Computed values

formula	case	method	shortest Ni-Si distance from the antisite atom [Å]	shortest Ni-Ni distance from the antisite atom [Å]	Bader charge of the Ni antisite atom [e]	Voronoi volume of the Ni antisite atom [Å³]
nickel substituted for silicon at the Σ11 (113)[1-10] symmetrical tilt grain boundary in fluorite-structured NiSi2	most stable site, 1 antisite per 0.72 nm²	r2SCAN	2.25	2.56	-0.04	14.4